crystal	space group	system	method	remark	result
rock-salt CdTe	-	-2.25% uniaxial strain along [110]	GGA-PBE	-	electronic density of states near the Fermi level (within about 0.2 eV) 0.430 states/eV per atom; mean carrier speed at the Fermi energy 5.500 10⁵ m/s
WC-type NbN	-	at 10 GPa	GGA-PBE	-	electronic density of states near the Fermi level (within about 0.2 eV) 0.114 states/eV per atom
TiSi	Cmmm	-	r2SCAN meta-GGA	-	electronic density of states near the Fermi level (within about 0.2 eV) 0.538 states/eV per atom; mean carrier speed at the Fermi energy 4.815 10⁵ m/s
GaCu	Pm-3m	-	r2SCAN+rVV10	-	electronic density of states near the Fermi level (within about 0.2 eV) 0.331 states/eV per atom; mean carrier speed at the Fermi energy 10.74 10⁵ m/s
Ti3YN4	Pm-3m	-	DFT-LDA	-	electronic density of states near the Fermi level (within about 0.2 eV) 0.429 states/eV per atom
WVSi4	F222	on the lattice of TiWSi4	SCAN	-	electronic density of states near the Fermi level (within about 0.2 eV) 0.518 states/eV per atom
TiHf2Se4Te2	P3m1	+1.6% biaxial strain in the (0001) plane	rev-vdW-DF2	doubtful	electronic density of states near the Fermi level (within about 0.2 eV) 0.186 states/eV per atom
HfWS3Se	P3m1	-	GGA-PBE	-	electronic density of states near the Fermi level (within about 0.2 eV) 0.256 states/eV per atom
Sc4IrCuZn2	R-3m	on the lattice of Lu4IrCuZn2	r2SCAN+SOC	-	electronic density of states near the Fermi level (within about 0.2 eV) 0.532 states/eV per atom
ZrTiN2	R-3m	-1.2% uniaxial strain along [11-20]	GGA-PBE	-	electronic density of states near the Fermi level (within about 0.2 eV) 0.405 states/eV per atom; E(ε) − E(0) 1.823 meV atom⁻¹; uniaxial tensile stress (negative in compression) -4.457 GPa
SnZr2CGe2	I-4m2	-	r2SCAN meta-GGA	-	electronic density of states near the Fermi level (within about 0.2 eV) 0.381 states/eV per atom
AuBSi	P63/mmc	-	GGA-PBEsol	-	electronic density of states near the Fermi level (within about 0.2 eV) 0.154 states/eV per atom